Simulation summary

GGA-PBEsol gives La₄Fe₃CoSn₄N₄ in I4̄2m a density of states within about 0.4 eV of the Fermi level of 0.582 states/eV per atom, a spin polarisation near the Fermi level of -36.63 %, a largest spin moment on one atom of 2.141 μB and an energy of mixing from LaCoSnN and LaFeSnN in the P4/nmm structure of 10.36 meV/atom.
HSE gives As substituting for N in Hf4InGaN2 in P-6m2 (1 in 8) a density of states within about 0.4 eV of the Fermi level of 0.276 states/eV per atom.